Computed values

Formula; Case; Functional; Remark; Desorption energy of the volatile etch product [eV]
β-phase ZrF4(100) with a single added ZrF4 unit; reaction ZrBr3* + F* → ZrFBr3(g) at the added Zr atom (originally bonded to 6 F), surface unit cell of 1.54 nm²; ωB97M-V//r²SCAN+rVV10; "not checked against measurements; a state may be metastable"; 1.82
non-crystalline ZrF4; reaction ZrH3* + F* → Zr vacancy + ZrH3F(g) at a top Zr atom (originally bonded to 6 F), surface unit cell of 1.39 nm²; RPBE//r²SCAN+rVV10; "not checked against measurements; one site of one small amorphous model"; 2.51